We ran PBEsol on HSE06 geometries on Tc on Sn's site in rutile SnO2 (P42/mnm) (charge +1, spin 1, about C2h symmetry, nucleus: Sn with 6 O at 2.05 to 2.14 Å, 3.73 Å from the atom with the most spin, mean of 4 alike) (remark: the isotropic part lacks core polarization) and found that its isotropic component of the tin-119 hyperfine tensor is -79.6 MHz and its anisotropic part (A∥ − a)/2 of the ¹¹⁹Sn hyperfine interaction is -3.18 MHz.